Within r2SCAN ΔSCF, an In atom (with a share of the trapped electrons; neighbours O at 2.10, 2.11, 2.23 and 2.36 Å; nearest metal In at 2.70 Å; 1.76 Å from the defect) at an O vacancy (charge 0; the missing O was bonded to 2 In and 1 Zn; nearest metals In at 1.8 Å, In at 1.8 Å, Zn at 2.9 Å, Zn at 3.4 Å and Ga at 3.6 Å) in amorphous InGaZnO4 (remark: not checked against measurements; a learned potential made the glass) is found to have an In 3d core-level shift (CLS) from the mean In binding energy in the pristine film of -0.47 eV.
Within r2SCAN ΔSCF, In-site Pd in bixbyite indium oxide (charge +1, on the In site with 6 O at 2.18 Å, atom: In with 6 O at 2.11 to 2.22 Å, 3.8 Å from the defect) (remark: such values missed their lab check, which had only other elements) is found to have an In 3d BE shift referenced to the same crystallographic site in the pristine host of 0.33 eV, an In 3d core-level binding energy shift relative to the average over In sites in the perfect crystal of 0.35 eV, an initial-state term of ΔE_B(In 3d) (defective minus perfect crystal, same site) of 0.38 eV and a core-hole screening component of the indium 3d XPS chemical shift vs. the same crystallographic site in the defect-free crystal of -0.05 eV.
A substitutional In impurity adjacent to a substitutional Ge impurity in diamond cubic silicon (space group Fd-3m, #227) (charge -1, atom: In with 3 Si at 2.51 Å and 1 Ge at 2.55 Å, part of the defect) was studied in HSE06 ΔSCF on r2SCAN geometries (remark: such values missed their lab check, which had only other elements; one k-point can split like atoms by about 0.3 eV), where its In 3d core-level shift with respect to In_Si in the -1 charge state equals 0.02 eV.
Within LAK ΔSCF on r2SCAN geometries, an In atom (with a share of the trapped electrons; neighbours O at 2.12, 2.14 and 2.16 Å; H at 2.11 Å; nearest metal In at 2.83 Å; 2.11 Å from the defect) at an O vacancy holding one H (charge -1; as H on metal; the missing O was bonded to 2 In and 1 Ga; nearest metals Ga at 1.7 Å, In at 2.3 Å, In at 2.4 Å, Ga at 3.1 Å and In at 3.2 Å) in amorphous In-Ga oxide (In:Ga = 1:1) (remark: not checked against measurements; a learned potential made the glass; metals trap two of the electrons, and in HSE06 such forms are almost never as stable as charge +1; without the cell's charged background, about 0.2 eV higher per unit of positive charge) is found to have an In 3d core-level shift (CLS) from the mean In binding energy in the pristine film of -0.15 eV.
Within LAK ΔSCF on r2SCAN geometries, an In atom (neighbours O at 2.01, 2.12, 2.17 and 2.59 Å; H at 1.69 Å; nearest metal Ga at 3.07 Å; 1.7 Å from the defect) at an O vacancy holding two H (charge 0; as two H on metals; the missing O was bonded to 2 In and 1 Ga; nearest metals In at 1.8 Å, Ga at 1.8 Å, In at 2.3 Å, Ga at 3.1 Å and Ga at 3.2 Å) in amorphous InGaZnO_x (In/Ga/Zn molar ratio 1/3/2) (remark: not checked against measurements; a learned potential made the glass) is found to have an In 3d core-level shift (CLS) from the mean In binding energy in the pristine film of 0.25 eV.
An In atom (neighbours O at 2.04, 2.07, 2.11, 2.19 and 2.34 Å; nearest metal Ga at 3.31 Å; 2.31 Å from the defect) at an O vacancy (charge +2; the missing O was bonded to 3 In; nearest metals In at 2.3 Å, In at 2.4 Å, In at 2.7 Å, Ga at 3.0 Å and Zn at 3.1 Å) in amorphous InGaZnO_x (In/Ga/Zn molar ratio 4/2/3) was studied in LAK ΔSCF on r2SCAN geometries (remark: not checked against measurements; a learned potential made the glass; includes a lasting rearrangement of the glass; without the cell's charged background, about 0.2 eV higher per unit of positive charge), where its In 3d core-level shift (CLS) from the mean In binding energy in the pristine film equals 0.58 eV.
As-site O in CuAu-I ordered InGaAs2 (In and Ga in alternate (001) planes (the real alloy is mostly random), charge +1, atom: In with 1 O at 2.22 Å and 3 As at 2.62 to 2.68 Å, 2.2 Å from the defect) was studied in r2SCAN ΔSCF (remark: such values missed their lab check, which had only other elements; one k-point can split like atoms by about 0.3 eV), where its In 3d binding energy shift with respect to the pristine bulk equals 0.53 eV, its In 3d initial-state CLS vs. defect-free bulk equals 0.39 eV and its screening contribution to the In 3d binding-energy shift with respect to the pristine crystal equals 0.14 eV.
Within HSE06 ΔSCF, an In atom (bonded to 4 O at 2.02 to 2.06 Å; 3.6 Å from the defect's centre; 2.7 Å into the amorphous In2O3 from the interface) at an O vacancy with added 2 H (charge +4; 0.3 Å into the amorphous In2O3 from the interface) in a stack of amorphous In2O3 with an amorphous HfO2 overlayer (remark: atoms' shifts narrowly missed their lab check; one small model of the interface; includes a wider rearrangement of the stack; atoms move off their sites; the passivant doesn't stay bonded at the defect) is found to have an In 3d core-electron binding energy shift (ΔCEBE), zeroed at the interior average of the amorphous In2O3 film without the defect of 0.49 eV.